We ran HISS on a Ge vacancy near the interface of SiO2 on Si0.75Ge0.25(110) strained to Si (4.6 Å into the Si0.75Ge0.25 from interface 2, at a site bonded to 4 Si) (remark: one site in one model; a metastable level in HSE06; the defect moves or rebonds away from this site; a nearby site is lower; a lower state of another sort isn't counted; the same calculation in HSE06 missed its lab check) and found that its trap energy E$_T$ − E$_V$ for the +1/0 transition, with respect to the Si$_{0.75}$Ge$_{0.25}$ valence band is 0.88 eV.